Task: estimate the PBEsol on HSE06 geometries result for Sc substituting for Si (Sc(Si)) in 3C-carborundum (3C polytype, charge 0, spin 1/2, about C3v symmetry, nucleus: Si with 4 C at 1.87 to 1.88 Å, 1.87 Å from the atom with the most spin, mean of 3 alike) (remark: the isotropic part lacks core polarization).
Answer: isotropic hyperfine interaction with the ²⁹Si nucleus 14.2 MHz and ²⁹Si anisotropic HFCC A_aniso (A∥ = A_iso + 2A_aniso) 0.71 MHz

Q: What does PBEsol on HSE06 geometries give for the C–Si complex (C(N)–Si(N)) in β-trisilicon tetranitride (charge +1, spin 1/2, on the N site with 3 Si at a mean 1.73 Å and the N site with 3 Si at a mean 1.73 Å, about C1 symmetry, nucleus: Si with 3 N at 1.73 to 1.76 Å and 1 C at 1.86 Å, 2.88 Å from the atom with the most spin) (remark: this charge is never the stable one; the isotropic part lacks core polarization)?
A: The isotropic hyperfine interaction with the ²⁹Si nucleus is -24.6 MHz and the ²⁹Si anisotropic HFCC A_aniso (A∥ = A_iso + 2A_aniso) is -1.46 MHz.

Task: estimate the PBEsol on HSE06 geometries result for the Ge–Se complex (Ge(Si)–Se(Si)) in diamond cubic elemental silicon (charge +1, spin 1/2, about C3v symmetry, nucleus: Si with 4 Si at 2.35 to 2.36 Å, 5.78 Å from the atom with the most spin, mean of 3 alike) (remark: probably depends on the cell's size; the isotropic part lacks core polarization).
Answer: isotropic hyperfine interaction with the ²⁹Si nucleus -16.6 MHz and ²⁹Si anisotropic HFCC A_aniso (A∥ = A_iso + 2A_aniso) -0.47 MHz

Q: What does r2SCAN on HSE06 geometries give for Y substituting for Si (Y(Si)) in zinc-blende SiGe [F-43m, no. 216] (an ordered alloy, charge 0, spin 1/2, about Cs symmetry, nucleus: Si with 4 Ge at 2.39 to 2.40 Å, 5.5 Å from the atom with the most spin, mean of 3 alike) (remark: sensitive to the k-mesh; rough, as it's sensitive to the k-mesh; the isotropic part lacks core polarization)?
A: The isotropic hyperfine interaction with the ²⁹Si nucleus is -25.4 MHz and the ²⁹Si anisotropic HFCC A_aniso (A∥ = A_iso + 2A_aniso) is -3.64 MHz.